Computed values

r2SCAN run on tetragonal Cu2Rb3F6 (space group I4/mmm) finished: calculated band gap = 0.00 eV